| formula | symmetry | system | functional | result |
|---|---|---|---|---|
| Mg2ScGa3O8 | R-3m | - | SevenNet-l3i5 (machine-learned potential) | elastic constant C44 57.83 GPa; Poisson's ratio (Hill average) 0.309; longitudinal speed of sound in a polycrystal 7.245 km/s; transverse speed of sound in a polycrystal 3.807 km/s; elastic Debye temperature 567.3 K |
| tetragonal ordered InTe0.5Se0.25S0.25 | I-4m2 | (001)-plane biaxial strain: +4.5%, cell clamped out of plane | PBEsol | mean distance to the nearest neighbour 2.866 Å; shortest distance from Te to its first shell of neighbours 3.074 Å; longest distance from Te to its first shell of neighbours 3.174 Å |
| PbTaSbO6 | F-43m | - | PBE | volume 14.0 Å³ per atom |
| monoclinic ordered MgGe0.5Sn0.5N2 | Pc | - | HSE06@PBE | calculated smallest direct gap 2.806 eV |